N2PSbSr6 (P4/mmm) by PET-OMat-S (machine-learned potential) -> lowest optical phonon at the zone centre (negative if imaginary) 26.76 cm⁻¹
CuPt-ordered In0.5Ga0.5Sb (R3m), under 4 GPa pressure by LDA -> lowest optical phonon at the zone centre (negative if imaginary) 28.08 cm⁻¹
AlGaInN3 (P3m1) by PET-MAD-S 1.6+D3(BJ) (machine-learned potential) -> lowest optical phonon at the zone centre (negative if imaginary) 91.41 cm⁻¹
Li2PtZn (P4/mmm) by SevenNet-l3i5 (machine-learned potential) -> lowest optical phonon at the zone centre (negative if imaginary) 97.36 cm⁻¹
InSc3O6 (R3) by SevenNet-l3i5+D3(BJ) (machine-learned potential) -> lowest optical phonon at the zone centre (negative if imaginary) 157.5 cm⁻¹
Te-I, +1% (0001) biaxial strain by r²SCAN+D4 -> lowest optical phonon at the zone centre (negative if imaginary) 85.95 cm⁻¹
O6RuSr2Ti (I4/m) by MACE-MPA-0 (machine-learned potential) -> lowest optical phonon at the zone centre (negative if imaginary) 16.08 cm⁻¹
α-H2LiN (I-4) by r²SCAN+D4 -> lowest optical phonon at the zone centre (negative if imaginary) 120.1 cm⁻¹, mean electronic relative permittivity 2.613, long-wavelength refractive index (mean over directions) 1.617, birefringence (extraordinary less ordinary index) 0.013
ordered SnS0.2Te0.8 (I4/mmm) by PET-OMAD-S (machine-learned potential) -> lowest optical phonon at the zone centre (negative if imaginary) -99.31 cm⁻¹
Ga4TeSeS2 (R3m) by SevenNet-0+D3(BJ) (machine-learned potential) -> lowest optical phonon at the zone centre (negative if imaginary) 17.70 cm⁻¹
perovskite CdCsF3 by SevenNet-0 (machine-learned potential) -> lowest optical phonon at the zone centre (negative if imaginary) 70.37 cm⁻¹
ordered Sn0.125Si0.375Ge0.5 (P-43m), +2% (001) biaxial strain by r²SCAN -> lowest optical phonon at the zone centre (negative if imaginary) 81.22 cm⁻¹
γ-AgMgSb by r²SCAN -> lowest optical phonon at the zone centre (negative if imaginary) 133.6 cm⁻¹
Si5Sn7 (Cm) by SevenNet-0 (machine-learned potential) -> lowest optical phonon at the zone centre (negative if imaginary) 24.97 cm⁻¹
C5Si3 (P-43m) by PBE -> lowest optical phonon at the zone centre (negative if imaginary) 383.4 cm⁻¹
B4N3P (Pmm2) by LDA -> lowest optical phonon at the zone centre (negative if imaginary) -198.8 cm⁻¹
SSeW, nanosheet, biaxially strained in plane by +2.4% by r²SCAN -> lowest optical phonon at the zone centre (negative if imaginary) 198.5 cm⁻¹
O3P2Y4 (P-6m2) by SevenNet-0+D3(BJ) (machine-learned potential) -> lowest optical phonon at the zone centre (negative if imaginary) -139.3 cm⁻¹
AuSi3Sr (I4mm), +2.25% biaxial (001) strain at constant perpendicular cell length by PBEsol -> lowest optical phonon at the zone centre (negative if imaginary) 95.66 cm⁻¹
gamma-MoC (P-6m2) by PET-OMAD-S (machine-learned potential) -> lowest optical phonon at the zone centre (negative if imaginary) 578.5 cm⁻¹
cubic F2Sr, +0.5% (110) biaxial strain by PBEsol -> lowest optical phonon at the zone centre (negative if imaginary) 206.1 cm⁻¹, mean electronic relative permittivity 2.283; vs observed: unstrained F2Sr (fluorite, Fm-3m): electronic permittivity 2.07 (80 K)
half-Heusler LiMgBi (F-43m) by MACE-MPA-0 (machine-learned potential) -> lowest optical phonon at the zone centre (negative if imaginary) 187.5 cm⁻¹
HfPtS2Se2 (Pm), sheared by +6.75% between the [010] and [100] axes by PBE+D3(BJ) -> lowest optical phonon at the zone centre (negative if imaginary) 73.54 cm⁻¹
NbTa3Si4 (Pmm2) by PET-OMat-S (machine-learned potential) -> lowest optical phonon at the zone centre (negative if imaginary) 62.06 cm⁻¹
wurtzite BN, ε = -2.4% along [11-20], all other strain components zero by PBE -> lowest optical phonon at the zone centre (negative if imaginary) 472.9 cm⁻¹, mean electronic relative permittivity 4.602; vs observed: unstrained BN (phase not stated): electronic permittivity 4.5
ordered Cd0.5Zn0.5Cl2 (I-4) by PET-MAD-S 1.6 (machine-learned potential) -> lowest optical phonon at the zone centre (negative if imaginary) 54.85 cm⁻¹
Hg2ZnS2Se (P3m1), -3% uniaxial strain along [1-100] by r²SCAN+rVV10 -> lowest optical phonon at the zone centre (negative if imaginary) 15.46 cm⁻¹
SnSi7 (Pmm2) by r²SCAN -> lowest optical phonon at the zone centre (negative if imaginary) 87.66 cm⁻¹
ordered Hg0.5Zn0.5Se (P3m1) by PBE -> lowest optical phonon at the zone centre (negative if imaginary) 30.59 cm⁻¹
ordered In0.5Ga0.5Te (I222), -1.5% (001) biaxial strain by PBE -> lowest optical phonon at the zone centre (negative if imaginary) -37.93 cm⁻¹
Co3Pd (P-6m2) by MACE-MPA-0 (machine-learned potential) -> lowest optical phonon at the zone centre (negative if imaginary) 93.28 cm⁻¹
ordered ZnSe0.75S0.25 (P-43m) by rev-vdW-DF2 -> lowest optical phonon at the zone centre (negative if imaginary) 74.14 cm⁻¹